First-principles data

Compound	Symmetry	System	Functional	Result	lab value
orthorhombic ordered Ge₀.₂₅Si₀.₇₅O₂	Cmmm	under biaxial strain of +0.8% in the (001) plane	PET-OMAD-S+D3(BJ) (machine-learned potential)	volume per atom 8.2 Å^3/atom	-
trigonal ordered InAs₀.₂₅Sb₀.₇₅	P3m1	at the lattice parameters of Ga₄AsSb₃	PBE	mean NN distance 2.623 Å; mean distance between the indium site and the 4 closest atoms 2.645 Å	-
hexagonal Ti₂Ga	P6₃/mmc	-	LDA	density of states within about 0.2 eV of the Fermi energy 1.216 states/eV per atom	-
rhombohedral Ga₄Cl₇	R3̄m	pressurized to 6 GPa	rev-vdW-DF2	harmonic mean of the directional hole effective masses 1.784 mₑ	-
tetragonal LiSbTa₂N₄	I4̄m2	-	PET-MAD-S 1.6 (machine-learned potential)	heat of formation -0.50 eV per atom	-
SnSi5C6	P3m1	+1.5% uniaxial strain along [11-20]	LDA	volume per atom 11.2 Å^3/atom	-
tetragonal BAlN₂	P4̄m2	under biaxial strain of -0.5% in the (001) plane	PBE+D3(BJ)	strain energy per atom 0.680 meV per atom; mean in-plane stress (negative in compression) -2.514 GPa	-
ordered SnS₁.₅Se₀.₅	-	2D slab, uniaxial strain of +1.5% parallel to the shortest primitive vector	LDA	electron affinity χ 5.53 eV	-
MgMnGe4	I4/mcm	-	PBE	volume per atom 17.0 Å^3/atom	-
tetragonal WO₃ (tungstic oxide)	P4̄2₁m	under biaxial strain of +2.4% in the (001) plane	PBE	strain energy per atom 5.323 meV per atom; mean in-plane stress (negative in compression) 2.049 GPa	-
orthorhombic ordered CdS₀.₅Se₀.₅	Pmn2₁	strained +2.4% in shear between [100] and [010]	PBEsol	strain energy per atom 0.709 meV per atom; shear stress component 0.354 GPa	-
tetragonal Fe (elemental iron)	I4/mmm	+2.4% (001) biaxial strain, out-of-plane dimension fixed	PBE	magnetic moment 0.00 μB per atom	Fe (bct, I4/mmm): saturation moment per atom = 2.2 μB (40 K, 0.8 nm film on MgO(001), Au capped, polarised neutron reflection)